First-principles data

With r2SCAN, we obtain for substitutional potassium on the strontium site (K_{Sr}) (16-fold site) in Sr3Ag11 in C2/m (1 in 6) (remark: doubtful) a substitution energy E_sub of 1.4 eV. With r2SCAN+SOC, we obtain for the (0001) Sr3RhN3 surface in P63/m (5.3 Å film) a vacuum work function of 2.7 eV. With PBEsol, we obtain for a (100) thin film of TiPt5 (about 10 Å thick, with Cu for the outermost Pt) an average nearest-neighbor distance ⟨dNN⟩ of 2.567 Å, a thickness excluding van der Waals radii of 7.329 Å and a substituent–host NN distance in the slab of 2.522 Å. Calculations on the (110) ZrTi2Fe3 surface in P4/mmm (8.4 Å film) with PBEsol yield a vacuum work function of 4.3 eV. Calculations on Cu2BrCl3 in Pm with optB88-vdW yield a density of states within about 0.4 eV of the Fermi energy of 0.815 states/eV per atom and a largest single-site spin moment (m_max) of 0.001 Bohr magnetons. With HSE06, we obtain for Re substituting for Zn in chalcopyrite ZnSnP2 in I-42d (1 in 8) a substitution energy E_sub of 2.4 eV. With HSE06, we obtain for the (010) surface of MgHgZnTe3 in Cm (4.5 Å film) an ionization energy of 5.9 eV. Calculations on substitutional magnesium on the silver site (Mg_{Ag}) (next to 10 Ag and 2 Sn) in Ag5Sn in R32 (1 in 20) with r2SCAN+SOC yield a density of states within about 0.4 eV of the Fermi energy of 0.257 states/eV per atom. Calculations on substitutional bismuth on the silicon site (Bi_{Si}) in ordered MgGe0.5Si0.5N2 in Pmn21 (1 in 4) with PBEsol yield a substitution energy E_sub of 6.2 eV. Calculations on CuGa2AsSe2 in Cmc21 with vdW-DF (remark: doubtful: the gap is so narrow that the bands may be inverted) yield a CBM effective mass of 0.07 m0. Calculations on W2Co3Ni3 in R32 with MACE-MPA-0 (machine-learned potential) yield a lowest zone-center optical phonon frequency (negative if imaginary) of 70.84 cm^-1. With LDA, we obtain for marcasite-type RuN2 a density of states within about 0.4 eV of the Fermi energy of 0.546 states/eV per atom. With HSE06, we obtain for PbCd2SeTe2 in Cm a computed E_gap of 1.9 eV. Calculations on a neutral gold monovacancy (V_{Au}) (next to 10 Au and 2 Pt) in PtAu3 in Pmmm (32-atom cell, Pt-rich) with r2SCAN yield a defect formation energy of 0.8 eV. With LDA, we obtain for Si substituting for Sb in RhZnSb in F-43m (1 in 8) a density of states within about 0.4 eV of the Fermi energy of 0.552 states/eV per atom. Calculations on neutral antisite vanadium on the tantalum sublattice (site 1 of 3) in Ta4NbVN6 in P-6 (36-atom cell, from the pure elements) with PBEsol yield a defect formation energy of 0.4 eV. Calculations on the (001) Ti5NbZn6 surface in Immm (11.9 Å film) with PBEsol yield an average nearest-neighbor distance ⟨dNN⟩ of 2.710 Å, a slab thickness between the outermost nuclei of 9.882 Å and a minimum atomic pair distance r_min of 2.692 Å. Calculations on the (11-20) Zr3N2 surface in R3m (4.8 Å film) with HISS (remark: doubtful: it includes the strain energy of another functional's geometry) yield a surface energy σ of 2.3 J m⁻². Calculations on a neutral boron monovacancy (V_{B}) (8-fold site) in ScRh3B4 in P63/m (32-atom cell, from the pure elements) with mBEEF (remark: doubtful: it includes the strain energy of another functional's geometry) yield a defect formation energy of 2.3 eV. Calculations on substitutional copper on the nickel site (Cu_{Ni}) in Nb3Ni in Pm-3n (1 in 8) with r2SCAN+rVV10 yield a density of states within about 0.4 eV of the Fermi energy of 1.086 states/eV per atom. With PET-OMat-S (machine-learned potential), we obtain for AgSn2As3 in Cc an isotropic shear modulus μ (Hill approximation) of 16.39 GPa, a Young's modulus E in the Hill approximation of 44.09 GPa, a Voigt-Reuss-Hill Poisson ratio ν_VRH of 0.345, a polycrystalline P-wave velocity of 3.568 km s⁻¹, a transverse wave speed cT in a polycrystalline solid of 1.735 km s⁻¹ and an elastic Debye temperature θD of 189.0 K. With optB86b-vdW, we obtain for AgBrCl in Cm a density of states within about 0.2 eV of the Fermi energy of 0.726 states/eV per atom and an average vF of 3.228 10⁵ m/s. Calculations on substitutional tellurium on the arsenic site (Te_{As}) in ordered GaP0.75As0.25 in P2221 (1 in 4) with r2SCAN (remark: doubtful) yield a substitution energy E_sub of 1.5 eV. With WC, we obtain for the (010) surface of Sc5Bi in Cmmm (20.9 Å film) a vacuum work function of 2.7 eV. Calculations on substitutional strontium on the potassium site (Sr_{K}) in KAs2 in C2/m (1 in 12) with optB88-vdW (remark: doubtful: it includes the strain energy of another functional's geometry) yield a substitution energy E_sub of -0.2 eV. With HSE06, we obtain for the (110) Pt3Cu2 surface in P4/m (17.2 Å film) a computed E_gap of 0.0 eV. With r2SCAN, we obtain for a neutral lithium interstitial (Li_{i}) in MgCu2O4 in Imma (28-atom cell) a density of states within about 0.4 eV of the Fermi energy of 0.234 states/eV per atom, a DOS spin polarization near EF of -54.46 %, a M_tot per cell of 4.999 Bohr magnetons and a largest single-site spin moment (m_max) of 0.974 Bohr magnetons. With r2SCAN, we obtain for NiPtTe10 in C2/m a density of states within about 0.4 eV of the Fermi energy of 0.379 states/eV per atom and an E_mix (ref. PtTe5 and NiTe5, both P2/m) of 2.678 meV per atom. With r2SCAN, we obtain for Mo substituting for V in D022 VPd3 in I4/mmm (1 in 8) (remark: doubtful) a M_tot per cell of 9.367 Bohr magnetons. Calculations on a neutral sulfur monovacancy (V_{S}) (site 4 of 4) in MgCd5S4Te2 in P3m1 (36-atom cell) with HSE06 yield a computed widest DOS gap near the Fermi level EF of 1.153 eV and a computed HOMO-LUMO energy gap ΔEHL of 1.153 eV. With DD-RSH-CAM, we obtain for substitutional vanadium on the hafnium site in HfZr2S4Se2 in P3m1 (1 in 4) (remark: doubtful: the moment doesn't fit the electron count, so bands are partly filled on this k-mesh) a computed widest DOS gap near the Fermi level EF of 0.919 eV, a computed HOMO-LUMO energy gap ΔEHL of 0.000 eV, a M_tot per cell of 2 Bohr magnetons and a largest single-site spin moment (m_max) of 1.881 Bohr magnetons. With HSE06, we obtain for the (110) IrRh4In5 surface in P4/mmm (8.8 Å film) a density of states within about 0.2 eV of the Fermi energy of 0.324 states/eV per atom.